First-principles data

At the ωB97M-V//ωB97X-D3(BJ) level, the gas-phase reaction CpMo(CO)2(CH2CHCH2) + SiCl4 → CpMo(CO)2Cl + SiCl3CH2CHCH2 shows an Eckart tunnelling factor κ at 100 °C for the highest TS of 1, an Eckart tunnelling factor κ at 200 °C for the highest TS of 1, an Eckart tunnelling factor κ at 300 °C for the highest TS of 1 and an Eckart tunnelling factor κ at 400 °C for the highest TS of 1.

At the ωB97M-V//ωB97X-D3(BJ) level, the gas-phase ligand metathesis Mo(N(CH3)2)4 + SiH2I2 ⟶ Mo(N(CH3)2)3I + SiH2IN(CH3)2 shows an Eckart tunnelling factor κ at 100 °C for the highest TS of 1, an Eckart tunnelling factor κ at 200 °C for the highest TS of 1, an Eckart tunnelling factor κ at 300 °C for the highest TS of 1 and an Eckart tunnelling factor κ at 400 °C for the highest TS of 1.

According to ωB97M-V//ωB97X-D3(BJ), the gas-phase protolysis WO2(CH3O)Cl + CH3OH → WO2(CH3O)2 + HCl has an Eckart tunnelling factor κ at 100 °C for the highest TS of 1.3, an Eckart tunnelling factor κ at 200 °C for the highest TS of 1.2, an Eckart tunnelling factor κ at 300 °C for the highest TS of 1.1 and an Eckart tunnelling factor κ at 400 °C for the highest TS of 1.1.

At the ωB97M-V//ωB97X-D3(BJ) level, the gas-phase conversion of Sn(CH3)4 to Sn(CH3)3Cl via protonolysis by HCl with release of CH4 shows an Eckart tunnelling factor κ at 100 °C for the highest TS of 2.1, an Eckart tunnelling factor κ at 200 °C for the highest TS of 1.6, an Eckart tunnelling factor κ at 300 °C for the highest TS of 1.3 and an Eckart tunnelling factor κ at 400 °C for the highest TS of 1.2.